Simulation summary

formula  space group  system  method  remark  result
Al2 As2 B1 P1  Immm  -  r2SCAN+SOC  -  density of states within about 0.2 eV of the Fermi level 0.356 states/eV per atom
Pt1 Zr1  Pmma  -  HISS  -  density of states within about 0.2 eV of the Fermi level 0.552 states/eV per atom; mean Fermi velocity 5.183 10⁵ m/s
ScReNi4  F-43m  -  LDA (VWN)  -  density of states within about 0.2 eV of the Fermi level 1.620 states/eV per atom; spin polarisation near the Fermi level 6.48 %; largest spin moment on one atom 0.664 μB
Fe1 H2 Ti2  I4/mmm  -  PBEsol  -  density of states within about 0.2 eV of the Fermi level 0.281 states/eV per atom
ordered Ba0.5Sr0.5Au2  Immm  -  HSE06  -  density of states within about 0.2 eV of the Fermi level 0.269 states/eV per atom
AlB2-type VB2  P6/mmm  +3% [0001]/[1-100] shear strain  TPSS  -  density of states within about 0.2 eV of the Fermi level 0.404 states/eV per atom; mean Fermi velocity 4.960 10⁵ m/s
Zr3SnO  Pm-3m  -  rSCAN  -  density of states within about 0.2 eV of the Fermi level 1.362 states/eV per atom
In2 Te1  R-3m  at a pressure of 6 GPa  SCAN+rVV10  -  density of states within about 0.2 eV of the Fermi level 0.315 states/eV per atom
Hf1 Pt1 Rh1  P63/mmc  -  vdW-DF-cx  -  density of states within about 0.2 eV of the Fermi level 0.585 states/eV per atom
Ba2 Nb1 O6 Zr1  Fm-3m  at a pressure of 2 GPa  HSEsol  -  density of states within about 0.2 eV of the Fermi level 0.188 states/eV per atom
Ag1 Ba1 Ga1 Sn2  I4mm  -  WC  -  density of states within about 0.2 eV of the Fermi level 0.338 states/eV per atom
Ag1 Cu1 S1  P63/mmc  in the unit cell of NaCuS  SCAN  -  density of states within about 0.2 eV of the Fermi level 0.058 states/eV per atom
LaNi2In  R-3m  -  PBEsol  -  density of states within about 0.2 eV of the Fermi level 0.741 states/eV per atom; mean Fermi velocity 3.918 10⁵ m/s; shear modulus (Hill average) 31.36 GPa; Young's modulus (Hill average) 83.17 GPa; elastic constant C11 145.9 GPa; elastic constant C12 79.47 GPa
Ba1 P2 Rh2  I4/mmm  -  HSE06  -  density of states within about 0.2 eV of the Fermi level 0.439 states/eV per atom
NbPdSi  I4mm  -  r2SCAN+SOC  -  density of states within about 0.2 eV of the Fermi level 0.515 states/eV per atom; mean Fermi velocity 3.831 10⁵ m/s
Cr1 Mo1 V2  Fm-3m  uniaxially strained by -0.75% along [110]  r2SCAN-L  -  density of states within about 0.2 eV of the Fermi level 0.888 states/eV per atom; mean Fermi velocity 4.840 10⁵ m/s; energy relative to the unstrained cell 0.387 meV/atom; uniaxial stress, positive in tension -1.069 GPa
Nb2S  P4/nmm  +3% uniaxial strain along [110]  GFN1-xTB (tight binding)  doubtful: it relaxed to a cell whose proportions differ from the given one's by over 8%  density of states within about 0.2 eV of the Fermi level 1.453 states/eV per atom; energy relative to the unstrained cell 7.422 meV/atom; uniaxial stress, positive in tension 3.912 GPa
Al1 Mn2 Si2  P-3m1  -  r2SCAN+rVV10  not the ground state  density of states within about 0.2 eV of the Fermi level 0.366 states/eV per atom; spin polarisation near the Fermi level -60.37 %; largest spin moment on one atom 2.245 μB
Au1 Ti1 Zn1  P4mm  -  PBEsol  -  density of states within about 0.2 eV of the Fermi level 0.896 states/eV per atom; spin polarisation near the Fermi level -5.10 %; largest spin moment on one atom 0.187 μB; Drude plasma energy (mean over directions) 5.112 eV; Drude plasma energy (in the basal plane) 5.506 eV; Drude plasma energy (along c) 4.216 eV
Al2 Ge2 Mg1 Sr1  P-3m1  -  MS0  -  density of states within about 0.2 eV of the Fermi level 0.281 states/eV per atom
Mo1 Nb2 P5 Ta2  P-6m2  -  PBEsol  -  density of states within about 0.2 eV of the Fermi level 0.272 states/eV per atom; shear modulus (Hill average) 133.9 GPa; Young's modulus (Hill average) 332.1 GPa; elastic constant C11 313.6 GPa; elastic constant C12 116.7 GPa; elastic constant C13 164.7 GPa
Al4 Cu3 Rh1  Cmmm  -  PBEsol  -  density of states within about 0.2 eV of the Fermi level 0.208 states/eV per atom; shear modulus (Hill average) 59.96 GPa; Young's modulus (Hill average) 159.2 GPa; Poisson's ratio (Hill average) 0.327; longitudinal speed of sound in a polycrystal 6.019 km/s; transverse speed of sound in a polycrystal 3.050 km/s
Ge2 V1  I4/mmm  +1.8% [001]/[110] shear strain  TASK  -  density of states within about 0.2 eV of the Fermi level 0.387 states/eV per atom; mean Fermi velocity 5.460 10⁵ m/s
1T-TaTe2  P-3m1  -  vdW-DF-C09  -  density of states within about 0.2 eV of the Fermi level 0.602 states/eV per atom; mean Fermi velocity 5.180 10⁵ m/s